Compound & Case & Functional & Remark & Energy to form charge state 0 from the neutral as-built site [eV] \\
\hline
regular Si atom (as a self-trapping site) near the interface of SiO2 on Si(001) (model 4) & 2.9 Å into the amorphous SiO2 from interface 1, at a site bonded to 4 O, Fermi level at the VBM of Si & HISS & one site in one model; not checked against measurements & 0.00 \\
regular In atom (as a self-trapping site) near the interface of amorphous HfO2 on amorphous In3GaZn2O8 & 6.2 Å into the amorphous In3GaZn2O8 from interface 2, at a site bonded to 4 O, Fermi level at the VBM of amorphous In3GaZn2O8 & HISS & one site in one model; not checked against measurements & 0.00 \\
regular Si atom (as a self-trapping site) near the interface of SiO2 on the polar faces of 4H-SiC & 1.4 Å into the amorphous SiO2 from interface 1, the Si face, (0001), of 4H-SiC against SiO2, at a site bonded to 4 O, Fermi level at the VBM of 4H-SiC & HISS & one site in one model; not checked against measurements & 0.00 \\